| Formula | Space group | Case | Method | Remark | Result |
|---|---|---|---|---|---|
| Co2FeB2 | P4/mbm | - | GGA-PBEsol | without LO-TO splitting | top zone-centre optical mode 679 cm^-1 |
| monoclinic CuAgBiO3 | #7 | - | r²SCAN | - | G_Hill 28.15 GPa; E_Hill 75.67 GPa; Poisson's ratio from the Hill-averaged bulk and shear moduli 0.344; polycrystalline longitudinal sound velocity 3.754 km/s; v_t (polycrystal) 1.830 km/s |
| Ca6HfS8 | Fm-3m | -3% uniaxial strain along [111] | r²SCAN | - | direction-averaged hole mass m_h (harmonic mean) 0.648 m_0; E_strained − E_unstrained 5.594 meV per atom; uniaxial stress σ (positive in tension) -2.380 GPa |
| rhombohedral TaNb3Mo3Al | #146 | - | GGA-PBEsol | - | density of states within about 0.2 eV of the Fermi energy 0.599 states/eV per atom |